## α-cristobalite SiO2(101) with 4.9 Q3 silanols (single Si-OH) per nm², reaction O-Co(iPr-amd)* + H2S → O-Co(SH)* + HiPr-amd (co-reactant's ligand exchange; following O-H* + Co(iPr-amd)2 → O-Co(iPr-amd)* + HiPr-amd; the grafted Co is bonded to one O and one OH of the surface; iPr-amd = N,N'-diisopropylacetamidinato), 1.63 nm² cell
HSE06-D3(BJ)//r2SCAN+rVV10 results
remark: r2SCAN+rVV10 missed its lab check on barriers; the reference surface isn't in its lowest form; the reference surface relaxed to a lower form
transition-state energy relative to the adsorbed state: 0.16 eV
energy of the transition state above the separated reactants: -0.36 eV
reverse reaction barrier relative to the adsorbed product state: 0.60 eV
overall reaction barrier, maximum energy rise from any state to a subsequent state, including product desorption: 1.27 eV